{"formula": "NiSeO4", "sg": "Cmcm", "case": "Nb_Se center, 1-in-6 replacement", "xc": "SCAN+rVV10", "net spin magnetic moment per cell [μ_B]": 11, "maximum site-projected spin moment [μ_B]": 1.676}
{"formula": "hexagonal HfB2", "case": "Ta_Hf center, 1-in-8 replacement", "xc": "MS-PBEl", "density of states within about 0.4 eV of the Fermi energy [states/eV per atom]": 0.134}
{"formula": "LaFeAl11", "sg": "P-1", "case": "neutral V_Al center (next to 12 Al, 1 Fe and 1 La), 26-atom supercell, referenced to the pure elements", "xc": "PBEsol", "E_f [eV]": 1.06}
{"formula": "rock-salt PbSe", "sg": "Fm-3m", "case": "Rh substituting for Pb, 1 in 16", "xc": "SOGGA11-X", "net spin magnetic moment per cell [μ_B]": 0.998, "maximum site-projected spin moment [μ_B]": 0.886}
{"formula": "Sc3MnNi2(110) surface", "sg": "P4/mmm", "case": "6.6 Å slab", "xc": "r2SCAN", "density of states within about 0.2 eV of the Fermi energy [states/eV per atom]": 0.805, "spin polarization near E_F [%]": -16.93, "maximum site-projected spin moment [μ_B]": 4.077}
{"formula": "Mg3Pd4Al2", "sg": "P-3m1", "case": "(10-11) surface, 10.3 Å film", "xc": "rev-vdW-DF2", "calculated energy band gap [eV]": 0.00}
{"formula": "Ta5Al3C", "sg": "P-31m", "case": "In_Al center, 1-in-18 replacement", "xc": "HSE06", "density of states within about 0.4 eV of the Fermi energy [states/eV per atom]": 0.283}
{"formula": "SrHBr2", "sg": "Pm", "xc": "r2SCAN", "enthalpy of formation [eV per atom]": -1.90}
{"formula": "RbAg3Se2", "sg": "P-3m1", "case": "S_Se center, 1-in-12 replacement", "xc": "PET-OMat-S (machine-learned potential)", "substitution energy [eV]": 0.00}
{"formula": "Al5P3AsSb", "sg": "R3m", "case": "Ge_As center, 1-in-4 replacement", "xc": "r2SCAN", "remark": "doubtful: the moment doesn't fit the electron count, so bands are partly filled on this k-mesh", "net spin magnetic moment per cell [μ_B]": 0.556, "maximum site-projected spin moment [μ_B]": 0.056}
{"formula": "Ta3Si5C8", "sg": "Pm", "case": "Ga_Si center (site 4 of 5), 1-in-10 replacement", "xc": "PET-OMAD-S (machine-learned potential)", "substitution energy [eV]": 0.42}
{"formula": "HfNiGe(010) surface", "sg": "Pnma", "case": "9.6 Å slab", "xc": "HSE06", "calculated energy band gap [eV]": 0.00}